According to HSE06 with spin–orbit coupling, chalcopyrite InGaAs2 has a undoped conductivity over relaxation time (a, 600 K) of 0.0012 ×10¹⁸ per Ω m s, a undoped conductivity over relaxation time (a, 900 K) of 0.031 ×10¹⁸ per Ω m s, a undoped conductivity over relaxation time (c, 600 K) of 0.0012 ×10¹⁸ per Ω m s and a undoped conductivity over relaxation time (c, 900 K) of 0.031 ×10¹⁸ per Ω m s. According to r²SCAN with spin–orbit coupling, hexagonal copper(II) sulphide (remark: The undoped crystal's own electrons and holes change the coefficient by 10 μV/K or more up to 10²¹ per cm³ at 300 K, up to 10²¹ at 600 K and up to 10²¹ at 900 K, and the second set's often at heavier doping and lower temperature too. Those values hang on the overlap, and on giving electrons and holes the same relaxation time. r2SCAN can close a real gap. HSE06 gives these bands no gap) has a undoped conductivity over relaxation time (300 K) of 240 ×10¹⁸ per Ω m s, a undoped conductivity over relaxation time (600 K) of 230 ×10¹⁸ per Ω m s and a undoped conductivity over relaxation time (900 K) of 230 ×10¹⁸ per Ω m s.